DFT results

| formula | space group | case | functional | E_form [eV] |
|---|---|---|---|---|
| Cl6CsInK2 | R3, #146 | neutral indium vacancy, 40-atom supercell, referenced to the pure elements | MACE-MPA-0 (machine-learned potential) | 6.55 |